Formula & Symmetry & Theory & Result \\
\hline
YCuAu2 & P4/mmm & PBEsol & lowest optical phonon frequency at Γ (imaginary shown as negative) 39.55 1/cm \\
Rh3 Ti2 W1 & P4/mmm & r2SCAN & ρ$_{0λ}$ along c 7.782 10⁻¹⁶ Ω m² \\